Simulation summary

crystal & system & method & remark & E_ea relative to the bulk conduction-band edge (mean of both sides) [eV] \\
\hline
unsupported 8-cation-layer ZrO2 (110) slab cleaved from the tetragonal P42/nmc phase & reference cell for hkl: 3.6 × 3.6 × 5.2 Å, adsorbate loading per face: 2 H2O per 26 Å² & r²SCAN+rVV10 & not checked against measurements; sensitive to the arrangement of H; the k-mesh can miss a band edge & 1.50 \\